Calculated properties

According to PET-OMAD-S (machine-learned potential), Si7C (Cm) has an alloy formation energy referenced to the C2/m phases of silicon and carbon of 128.8 meV per atom.
At the GFN1-xTB (tight binding) level, SiC3 (Cm) shows an alloy formation energy referenced to the C2/m phases of silicon and carbon of 757.2 meV per atom.